formula	symmetry	case	method	result
montroydite (HgO)	-	-0.8% strain applied along the [010] axis	r²SCAN+D3(BJ)	median optical transition energy 5.699 eV; strain energy per atom 0.224 meV/atom; uniaxial stress (+ tensile, − compressive) -0.409 GPa
Cu3AgZn2Si2Te8	C2	-	DFT-r2SCAN	median optical transition energy 3.747 eV
Hf2TeSH2Br2	Pm	-	G0W0+BSE	median optical transition energy 5.688 eV
stannite-type Cu2ZnSiS4	-	(110)-plane biaxial strain: +1.6%, cell clamped out of plane	DFT-r2SCAN	median optical transition energy 5.988 eV; strain energy per atom 5.330 meV/atom; average in-plane stress (tensile positive) 3.047 GPa
HfO3	Cmcm	biaxial ε_∥ = +0.5%, (010) plane	r²SCAN+D3(BJ)	median optical transition energy 10.04 eV; strain energy per atom 0.502 meV/atom; average in-plane stress (tensile positive) 1.734 GPa
PbMg2Cl6	P-31m	[1-100]–[11-20] shear strain: +2.25%	DFT-r2SCAN	median optical transition energy 9.757 eV; strain energy per atom 0.688 meV/atom; shear stress 0.396 GPa
CaZnCdSeO6	R3	-	DFT-PBEsol	median optical transition energy 8.351 eV
CaSnO3	R-3	+0.75% shear strain between [1-100] and [11-20]	DFT-r2SCAN	median optical transition energy 9.594 eV; strain energy per atom 0.151 meV/atom; shear stress 0.474 GPa
ZnAl2O4 spinel	Fd-3m	-	DFT-PBEsol	median optical transition energy 11.71 eV
La7YO12	Pm	at 6 GPa	DFT-r2SCAN	median optical transition energy 8.961 eV
SrO	P63/mmc	+2% biaxial strain in the (11-20) plane, other dimensions held	TASK	median optical transition energy 10.40 eV
InGaCl6	C2	-	HSE06+BSE	median optical transition energy 8.734 eV